At the LDA on r2SCAN+rVV10 geometries level, a freestanding 10-cation-layer (010) slab cleaved from bulk C2/m β-Ga2O3 (3 adsorbed HCl per face per 69 Å² surface unit cell, indices based on a 12.2 × 3.0 × 5.8 Å unit cell) (remark: not checked against measurements) shows an E_surf (mean of both faces, relative to the crystal and free HCl at 0 K) of 0.0 J m⁻², an energy relative to the bulk β (C2/m) phase and free HCl at 0 K of 6.4 meV per cation and an adsorption energy per HCl relative to the bare film (negative if favorable) of -2.284 eV.
At the harmonic transition-state theory on RPBE//rev-vdW-DF2 level, the dissociation of adsorbed CH3NC(CH2)NCH3 into adsorbed CH3NCNCH3 and CH2 on the Si-terminated CoSi2(111) surface (remark: no saddle, as the path falls straight to the products) shows a log10 k_fwd (s⁻¹) at 200 °C of 4.6, a log10 k_fwd (s⁻¹) at 300 °C of 6.4, a log10 k_fwd (s⁻¹) at 400 °C of 7.6 and a log10 of the reverse rate coefficient in s⁻¹ per surface site at 300 °C, for unit coverages of the reacting species of 2.9.